Calculated properties

ωB97M-V//ωB97X-D3(BJ) gives the gas-phase DI process e⁻ + In(OH)3 → 2e⁻ + In(OH)2⁺ + OH (remark: not checked against measurements) a thermochemical threshold E_th(0 K) of 11.21 eV.